{"formula": "TiMo7", "sg": "P2/m", "case": "+3.6% shear strain between [100] and [010]", "xc": "PET-OMAD-S (machine-learned potential)", "E_strained − E_unstrained [meV/atom]": 6.086, "stress in shear [GPa]": 3.570}
{"formula": "SiGe", "sg": "Imm2", "case": "-1.6% uniaxial strain along [100]", "xc": "Tersoff (force field)", "E_strained − E_unstrained [meV/atom]": 2.445, "tension-positive uniaxial stress [GPa]": -2.282}